Simulation summary

[r2SCAN+SOC] Ta₃Mo (Pmma, No. 51): density of states within about 0.2 eV of the Fermi level = 0.887 states/eV per atom
[DFT (r2SCAN)] Hf₆Zn₄InPb (I4/mmm, No. 139): bulk modulus = 109 GPa